Compound	Space group	System	Method	Remark	Result
surface reaction Rh(CH2CHCH2)3_ads → Rh(CH2CHCH2)2_ads + CH2CHCH2_ads on Rh(111) with an I precoverage of 3.8 × 10¹⁴ atoms/cm²	-	surface cell area 1.57 nm²	harmonic transition-state theory on rev-vdW-DF2	this method missed its lab check on clean surfaces' barriers; any barrier to entering the layer is left out; only an estimate, as no saddle converged	log10 of the reaction probability per collision from the gas (300 °C, if the layer doesn't block it) 0.0
the gas-phase dissociative electron attachment e⁻ + LaPhCl2 → LaPhCl + Cl⁻	-	-	CCSD(T)//ωB97X-D3(BJ)	not checked against measurements	thermochemical threshold energy at 0 K 1.75 eV
bare Pt(111) facet	-	reaction NMe2* → NMe* + CH3* (ligand's decomposition on a metal; following HNMe2 → NMe2* + H), 1.07 nm² surface cell	r2SCAN+rVV10	its electronic state is in doubt	Bader charge of the reacting C atom at the transition state -0.06 e; Bader charge of the reacting N atom at the transition state -0.77 e
interstitial H near the interface of orthorhombic HfO2(100) on amorphous SiO2	-	6.1 Å into the orthorhombic HfO2 from interface 2, bonded to 1 O at charge +1, bonded to 2 Hf at charge -1	HISS	one site in one model; a metastable level in HSE06; the H stays a proton, with its electrons on the stack's own atoms; its depth differs with its charge; the same calculation in HSE06 missed its lab check	transition level above valence band of orthorhombic HfO2 (+1/0) 6.40 eV
elementary step *CH3CH(CH3)O → *CH3C(CH3)O + *H on the Si/Ti-terminated (131) facet of TiSi2 (C54 structure, a < b < c)	-	-	rev-vdW-DF2	not checked against measurements	reaction energy (each species adsorbed separately) 0.44 eV
third transition state in the aqueous cleavage of the Ge-O bond of Ge(OGeH3)2(OH)-OGeH3 (a cluster model of GeO2) by H2O2, with the O-O bond of H2O2 kept intact	-	3 further explicit waters, etchant at 1 mol/L, associative path; at this point: Ge-O breaks	B3LYP-D4/C-PCM	-	Ge-O distance (bond to the leaving group) 3.468 Å; magnitude of the imaginary frequency 35 cm-1
Al7BN8	#8	B-site K, ordered alloy	DD-RSH-CAM	-	transition level above valence band (+4/+3) 0.78 eV; transition level below conduction band (+4/+3) 5.12 eV; transition level above valence band (+3/+1) 0.97 eV; transition level below conduction band (+3/+1) 4.92 eV; transition level above valence band (+1/0) 1.41 eV; transition level below conduction band (+1/0) 4.49 eV
GaAs(110) (clean surface)	-	N atom (bonded to 2 C and Zr, and to Ga of the surface; one of 2 alike) of intact adsorbed Zr(NMe2)4, adsorbed at a surface density of 0.74 × 10¹⁴ per cm²	r2SCAN on r2SCAN+rVV10 geometries	-	Bader charge of N (ground state) -1.29 e; Bader charge of N (with the core hole, counting its charge) -1.22 e; adsorbate's gain of Bader electrons with the core hole (which overstates the charge transfer) 0.28; range of the initial-state N 1s shifts over the like atoms (highest less lowest) 0.09 eV
aqueous [Fe(C4H5O6)(H2O)4]⁺ ion	-	octahedral, quintet, ligand bound by 1 alcohol OH and 1 carboxyl O, protonated at alcohol O, carboxyl O and coordinated alcohol O; ligand, in any protonation state: L-tartrate	B3LYP-D4/C-PCM with 12 explicit outer waters	-	mean bond length from Fe to the ligand's carboxyl O 2.090 Å; mean bond length from Fe to the ligand's alcohol OH 2.174 Å; mean bond length from Fe to water 2.185 Å; number of hydrogen bonds donated to the outer waters 9; number of hydrogen bonds accepted from the outer waters 6
Ti-doped 4H-SiC (P6₃mc, 3.0×10²¹ cm⁻³, 6.25% of Si sites substituted)	-	periodic neutral impurity centers of 3m symmetry, pseudo-cubic site with a first shell of 4 C, pristine r2SCAN lattice vectors, non-SOC calculation	LAK on r2SCAN geometries	the same calculation in HSE06 missed its lab check; another form is close in energy, and other methods may prefer it; other states lie between the host-like edges	calculated change in the band gap on doping (between the host-like band edges) 0.111 eV
gaseous PtCp2	-	name: bis(cyclopentadienyl)platinum	ωB97M-V//ωB97X-D3(BJ)	-	adiabatic ionization energy 5.89 eV
amorphous InGaZnO4 of low density (4.75 g/cm³)	-	Zn atom (bonded to 3 O and 1 H; to 4 O without the defect; 1.95 Å from the defect) at an O vacancy holding two H (charge 0; as two H on metals; the missing O was bonded to 2 In, 1 Ga and 1 Zn; nearest metals In at 2.0 Å, Ga at 2.3 Å, Zn at 2.6 Å, In at 2.6 Å and Zn at 3.5 Å)	r2SCAN	not checked against measurements; a learned potential made the glass; includes a lasting rearrangement of the glass; with the core hole its sign may differ	initial-state Zn 1s binding-energy shift (relative to its element's mean in the defect-free film) 0.32 eV; initial-state Zn 1s binding-energy shift (relative to the same atom without the defect) 0.51 eV